crystal	system	method	remark	free energy of activation ΔG_act (25 °C, max. rise from reactants or any prior minimum) [kJ mol⁻¹]
Si–H bond breaking by F⁻ attack on Si(GeH3)F2-H in water (cluster model for SiGe)	3 further explicit waters, etchant at 1 mol/L, an alternative to the lowest path found, associative path	DLPNO-CCSD(T)/CBS//B3LYP-D4 plus ωB97M-V/SMD solvation	this method missed its lab check; rough, as a constrained structure stands in for a saddle	94.0